DFT results

[r2SCAN+rVV10] Ca4Sb2Te (Fd-3m, No. 227): single-particle level of the hole polaron measured from the VBM = 0.55 eV, self-trapping energy E_ST of a hole = 0.18 eV
[DFT (r2SCAN)] Sm3Ga5O12 (Ia-3d): single-particle level of the hole polaron measured from the VBM = 1.77 eV, self-trapping energy E_ST of a hole = 0.535 eV
[r2SCAN+rVV10] witherite (BaCO3): single-particle level of the hole polaron measured from the VBM = 1.87 eV, self-trapping energy E_ST of a hole = 0.788 eV
[DFT (r2SCAN)] Sc2Ti2O7 (C2/m, No. 12): single-particle level of the hole polaron measured from the VBM = 1.92 eV, self-trapping energy E_ST of a hole = 0.69 eV
[r2SCAN+rVV10] MoAs2O7 (P21/c, No. 14): single-particle level of the hole polaron measured from the VBM = 1.34 eV, self-trapping energy E_ST of a hole = 0.45 eV
[r2SCAN+rVV10] SnTeS (P21/c, No. 14): single-particle level of the hole polaron measured from the VBM = 0.35 eV, self-trapping energy E_ST of a hole = 0.03 eV
[DFT (r2SCAN)] Na2ZnGeO4 (Pc, No. 7): single-particle level of the hole polaron measured from the VBM = 1.46 eV, self-trapping energy E_ST of a hole = 0.50 eV
[r2SCAN+rVV10] Au(SeO3)Br (P-1, No. 2): single-particle level of the hole polaron measured from the VBM = 0.58 eV, self-trapping energy E_ST of a hole = 0.08 eV
[DFT (r2SCAN)] CaAlO(BO3) (Ccc2, No. 37): single-particle level of the hole polaron measured from the VBM = 2.63 eV, self-trapping energy E_ST of a hole = 1.174 eV
[r2SCAN+rVV10] RbLiZn2O3 (P42/mnm, No. 136): single-particle level of the hole polaron measured from the VBM = 1.15 eV, self-trapping energy E_ST of a hole = 0.31 eV
[DFT (r2SCAN)] geikielite (MgTiO3) (R-3, No. 148): single-particle level of the hole polaron measured from the VBM = 1.94 eV, self-trapping energy E_ST of a hole = 0.70 eV
[DFT (r2SCAN)] γ-Y2Si2O7 (P21/c): single-particle level of the hole polaron measured from the VBM = 2.15 eV, self-trapping energy E_ST of a hole = 0.80 eV